Computed values

According to DFT-PBEsol, a thin (110)-oriented layer of cesium tin sulfide CsSnS3 (approximately 7 Å thick, with Se on the outermost S sites) has an ionization energy of 5.1 eV. At the DFT (r2SCAN) level, a neutral oxygen monovacancy (V_O) (3-fold site) in rhombohedral scandium niobium oxide Sc6NbO12 [R-3, no. 148] (periodic cell with 38 atoms) shows a mean outward shift of the defect site's first shell of neighbours of 0.211 Å and a largest shift of a host atom of 0.525 Å. According to DFT-PBEsol, the monoclinic sodium iridium oxide Na2IrO4 (001) surface [C2/m, no. 12] (5.2 Å thick film) has a computed band gap of 0.0 eV. At the hybrid DFT (HSE06) level, the (010) surface of Y6AsSb5 [C2/m] (12.8 Å film) shows a work function of 4.1 eV. At the DFT (r2SCAN) level, orthorhombic tin cadmium telluride Sn3CdTe4 [Cmmm, no. 65] shows a volume of 31 Å³ per atom. At the PET-MAD-S 1.6 (machine-learned potential) level, tetragonal Tl2CdGeS4 [I-42m, no. 121] shows a bulk modulus of 30 GPa. According to PBEsol+D3(BJ), As substituting for S in Mg2OS [Pmmn] (1 in 8) (remark: doubtful: it includes the strain energy of another functional's geometry) has a substitution energy of 3.6 eV. At the v2-sregTM level, monoclinic Al2Te2ClI [Cm, no. 8] shows a computed widest gap near the Fermi level of 2.001 eV and a computed gap between filled and empty levels of 2.001 eV. At the WC level, a neutral scandium monovacancy (V_Sc) (site 1 of 2) in monoclinic yttrium scandium indium nitride YSc2In3N6 [Cm, no. 8] (periodic cell with 24 atoms) shows a net spin moment of the cell of 2.918 μB and a largest spin moment on one atom of 0.390 μB. At the DFT (r2SCAN) level, lithium at the gold position (Li_Au) in tetragonal Cr-Pd-Au compound CrPd2Au [P4/mmm, no. 123] (1 in every 8 substituted) shows a lattice constant a of 4.004 Å, a lattice constant c of 3.817 Å, a mean distance from the doped site to its 12 nearest neighbours of 2.749 Å and a change in volume per atom of -0.869 %. According to DFT-PBEsol, magnesium at the bismuth position (Mg_Bi) in a sheet of Bi2In2Sb2Te9 (1 in every 4 substituted) has a lattice constant a of 4.225 Å, a lattice constant b of 11.21 Å, a height between the outermost atoms of 7.418 Å, a mean distance from the doped site to its 6 nearest neighbours of 2.984 Å and a change in area per atom of -1.787 %. At the DFT (r2SCAN) level, palladium at the cobalt position (Pd_Co) (site 2 of 2) in orthorhombic Co-Ni-Cu-Al compound Co2NiCuAl4 [Pmm2, no. 25] (1 in every 8 substituted) shows a density of states within about 0.4 eV of the Fermi level of 0.388 states/eV per atom. According to DFT-PBEsol, a neutral fluorine interstitial defect (F_i) in triclinic magnesium lead selenide MgPbSe2 [P-1, no. 2] (32-atom cell, chemical potentials of the pure elements) has a formation energy of -2.7 eV. At the MACE-MPA-0 (machine-learned potential) level, Mg4IrCu2 [R-3m] shows a lowest optical phonon at the zone centre (negative if imaginary) of 85.90 cm⁻¹. According to DFT (r2SCAN), the tetragonal Ta-Nb compound Ta4Nb5 (100) surface [I4/mmm, no. 139] (14.7 Å thick film) has a mean distance to the nearest neighbour of 2.791 Å, a distance between the film's outermost nuclei of 12.87 Å and a shortest distance between two atoms of 2.717 Å. At the hybrid DFT (HSE06) level, neutral nickel on the vanadium site (Ni_V) in tetragonal V-Ni-Ga compound VNiGa [I4mm, no. 107] (27-atom cell, chemical potentials of the pure elements) (remark: doubtful: it includes the strain energy of another functional's geometry) shows a formation energy of 0.7 eV. At the DFT (r2SCAN) level, Hf2TaIr [P4/mmm] shows a volume of 19 Å³ per atom. According to DFT-PBEsol, Ti2FeIr [P4/mmm] has a lattice constant a of 2.980 Å and a lattice constant c of 6.117 Å. According to DFT-PBEsol, Hf4TiMoSi4 [P4/m] has a density of states within about 0.4 eV of the Fermi level of 0.518 states/eV per atom and an energy of mixing from Hf5MoSi4 and Ti5MoSi4 in the P4/m structure of -12.77 meV/atom. According to HSE06+D3(BJ), a neutral gallium monovacancy (V_Ga) (site 2 of 4) in trigonal In2Ga2SSe3 [P3m1, no. 156] (48-atom cell, chemical potentials of the pure elements) (remark: doubtful: it includes the strain energy of another functional's geometry) has a formation energy of 2.9 eV. At the rVV10 level, Nb10Se3O [Amm2] shows a volume of 19 Å³ per atom. At the vdW-DF2 level, the rhombohedral Sr-Rh-Zn compound SrRh2Zn (11-20) surface [R-3m, no. 166] (10.9 Å thick film) shows a density of states within about 0.2 eV of the Fermi level of 0.947 states/eV per atom. At the PET-OMAD-S (machine-learned potential) level, orthorhombic Sr-Mg-Au-Sn compound Sr3Mg2Au3Sn [Amm2, no. 38] shows a bulk modulus of 46 GPa. According to DFT-PBEsol, a neutral rubidium monovacancy (V_Rb) (site 1 of 3) in rhombohedral rubidium bismuth fluoride Rb3BiF6 [R3, no. 146] (periodic cell with 30 atoms) has a computed widest gap near the Fermi level of 4.555 eV and a computed gap between filled and empty levels of 0.313 eV. According to DFT-PBEsol, tetragonal Sc-Ru-Rh compound Sc5Ru4Rh [P4/mmm, no. 123] has a lowest optical phonon at the zone centre (negative if imaginary) of 51.62 cm⁻¹. At the hybrid DFT (HSE06) level, Pb2ZnSnTe4 [P4/mmm] (remark: doubtful) shows a density of states within about 0.4 eV of the Fermi level of 0.172 states/eV per atom. At the r2SCAN+SOC level, a neutral Mo vacancy (site 2 of 5) in TaNbMo5P7 [P3m1] (42-atom cell) shows a density of states within about 0.4 eV of the Fermi level of 0.397 states/eV per atom. According to DFT (r2SCAN), orthorhombic ruthenium aluminum germanide Ru4Al5Ge [Cmmm, no. 65] has a mean distance from Ge to its 14 nearest neighbours of 2.784 Å. At the hybrid DFT (HSE06) level, a neutral indium self-interstitial (In_i) in monoclinic Sr-Pt-In compound SrPtIn4 [P21/m, no. 11] (24-atom cell, chemical potentials of the pure elements) (remark: doubtful: it includes the strain energy of another functional's geometry) shows a formation energy of 2.0 eV. According to DFT (r2SCAN), a (100) film of YAu (about 11 Å thick, with Co for the outermost Au) has a magnetic moment of 0.2 μB per atom. At the r2SCAN+D3(BJ) level, neutral zinc on the magnesium site (Zn_Mg) (site 1 of 2) in monoclinic magnesium cadmium zinc oxide Mg4CdZnO6 [C2/m, no. 12] (24-atom cell, chemical potentials of the pure elements) shows a formation energy of 2.9 eV. At the DFT-PBEsol level, the (11-20) surface of CsTbS2 [R-3m] (8.1 Å film) shows a largest spin moment on one atom of 5.860 μB.